First-principles data

Ge5Si (P21/m), (001) surface, 9.7 Å film, hydrogen-capped | optB88-vdW | electron affinity: 3.61 eV
CaRuB (P4/nmm, no. 129), neutral Ru self-interstitial (Ru_i), 24-atom supercell, referenced to the pure elements | DFT-HSE06 (remark: doubtful: it includes the strain energy of another functional's geometry) | formation energy: 1.26 eV